Simulation summary

DFT-HSE06 gives LiBiTi2O6 (R3) an electronic dielectric constant of 5.38, a lowest optical phonon frequency ω_opt(Γ) of 98 cm⁻¹ and a maximum zone-center phonon frequency with LO-TO splitting of 845 cm⁻¹.
DFT-r2SCAN predicts that PtSi₂As₂ (Pmmn, no. 59) has an electronic dielectric constant of 13.00, a lowest optical phonon frequency ω_opt(Γ) of 34 cm⁻¹ and a maximum zone-center phonon frequency with LO-TO splitting of 485 cm⁻¹.
DFT-r2SCAN predicts that thallium(I) orthoborate (P6₃/m, no. 176) has an electronic dielectric constant of 5.78.
DFT-r2SCAN predicts that neodymium aluminum oxide (R-3c, no. 167) has an electronic dielectric constant of 4.24, a lowest optical phonon frequency ω_opt(Γ) of 54 cm⁻¹, a maximum zone-center phonon frequency with LO-TO splitting of 774 cm⁻¹ and a mean polar phonon frequency of 190 cm⁻¹.
DFT-r2SCAN predicts that BaBi₂S₄ (Pnma, no. 62) has an electronic dielectric constant of 8.94, a lowest optical phonon frequency ω_opt(Γ) of 20 cm⁻¹, a maximum zone-center phonon frequency with LO-TO splitting of 296 cm⁻¹ and a mean polar phonon frequency of 63 cm⁻¹.
DFT-r2SCAN gives Cs₂BiReO₆ (R3, no. 146) an electronic dielectric constant of 3.36, a lowest optical phonon frequency ω_opt(Γ) of 41 cm⁻¹ and a maximum zone-center phonon frequency with LO-TO splitting of 905 cm⁻¹.
DFT-r2SCAN predicts that SrAg₂I₄ (I422, no. 97) has an electronic dielectric constant of 4.69.
DFT-r2SCAN gives LiMgH3 (Pna21) an electronic dielectric constant of 3.76, a lowest optical phonon frequency ω_opt(Γ) of 145 cm⁻¹, a maximum zone-center phonon frequency with LO-TO splitting of 1450 cm⁻¹ and a mean polar phonon frequency of 356 cm⁻¹.
DFT-r2SCAN gives Li₁₀MgSn₆F₃₆ (P312, no. 149) an electronic dielectric constant of 1.74.
DFT-HSE06 predicts that CsClF₄ (Cmmm, no. 65) has an electronic dielectric constant of 2.20, a lowest optical phonon frequency ω_opt(Γ) of -30 cm⁻¹ and a maximum zone-center phonon frequency with LO-TO splitting of 697 cm⁻¹.
DFT-r2SCAN predicts that Cs4Ta3SbF24 (R-3) has an electronic dielectric constant of 2.03, a lowest optical phonon frequency ω_opt(Γ) of 15 cm⁻¹ and a maximum zone-center phonon frequency with LO-TO splitting of 686 cm⁻¹.
DFT-r2SCAN gives K₂HgO₂ (I4/mmm, no. 139) an electronic dielectric constant of 3.02.
DFT-r2SCAN gives BeCN₂ (I-4m2, no. 119) an electronic dielectric constant of 3.49, a lowest optical phonon frequency ω_opt(Γ) of 368 cm⁻¹ and a maximum zone-center phonon frequency with LO-TO splitting of 2307 cm⁻¹.
DFT-r2SCAN predicts that RhPS₄ (C2/m, no. 12) has an electronic dielectric constant of 8.78.
DFT-PBEsol predicts that LiIr(SO₄)₂ (C2/m, no. 12) has an electronic dielectric constant of 3.52, a lowest optical phonon frequency ω_opt(Γ) of 80 cm⁻¹, a maximum zone-center phonon frequency with LO-TO splitting of 1299 cm⁻¹, a birefringence Δn at zero frequency of 1.49 and a lowest polar transverse optical phonon frequency ω_TO of 96 cm⁻¹.
DFT-r2SCAN predicts that NaSi₂BO₆ (I4₁/a, no. 88) has an electronic dielectric constant of 2.39, a lowest optical phonon frequency of 52 cm⁻¹, a maximum zone-center phonon frequency with LO-TO splitting of 1202 cm⁻¹ and a width of the negative-permittivity region between 770 and 1250 cm⁻¹ of 119 cm⁻¹.
DFT-r2SCAN gives Ca₂TiO₄ (Pbca, no. 61) an electronic dielectric constant of 4.56, a lowest optical phonon frequency ω_opt(Γ) of 93 cm⁻¹, a maximum zone-center phonon frequency with LO-TO splitting of 813 cm⁻¹ and a mean polar phonon frequency of 140 cm⁻¹.
DFT-r2SCAN gives Nd₂W₂O₇(TeO₃)₂ (P-1, no. 2) an electronic dielectric constant of 4.31, a lowest optical phonon frequency of 56 cm⁻¹, a maximum zone-center phonon frequency with LO-TO splitting of 961 cm⁻¹, a highest principal index of refraction of 2.13 and a largest principal value of Z*(W) of 6.97 e.
DFT-r2SCAN predicts that OsSbS (P21/c) has an electronic dielectric constant of 16.19, a lowest optical phonon frequency ω_opt(Γ) of 110 cm⁻¹, a maximum zone-center phonon frequency with LO-TO splitting of 430 cm⁻¹ and an inverse effective dielectric constant (1/ε_∞ − 1/ε_0) of 0.0198.
DFT-r2SCAN gives Co₃ScO₆ (C2/m, no. 12) an electronic dielectric constant of 6.56, a lowest optical phonon frequency of 201 cm⁻¹, a maximum zone-center phonon frequency with LO-TO splitting of 699 cm⁻¹, a highest principal index of refraction of 2.71 and a largest principal value of Z*(Sc) of 6.87 e.
DFT-r2SCAN gives Sr₂PdTiO₆ (P6₃/mmc, no. 194) an electronic dielectric constant of 6.15, a lowest optical phonon frequency of -108 cm⁻¹, a maximum zone-center phonon frequency with LO-TO splitting of 841 cm⁻¹, a highest principal index of refraction of 2.62 and a largest principal value of Z*(Ti) of 8.18 e.
DFT-r2SCAN predicts that NaPaO₃ (R3c, no. 161) has an electronic dielectric constant of 4.15.
DFT-r2SCAN predicts that Sn3SeS2 (P21/c) has an electronic dielectric constant of 11.82, a lowest optical phonon frequency ω_opt(Γ) of 36 cm⁻¹ and a maximum zone-center phonon frequency with LO-TO splitting of 278 cm⁻¹.
DFT-r2SCAN gives sodium tetrafluoridobromate(III) (I4/mcm, no. 140) an electronic dielectric constant of 2.45, a lowest optical phonon frequency of 89 cm⁻¹, a maximum zone-center phonon frequency with LO-TO splitting of 586 cm⁻¹ and a frequency of Na vibrating in phase with its periodic images of 154 cm⁻¹.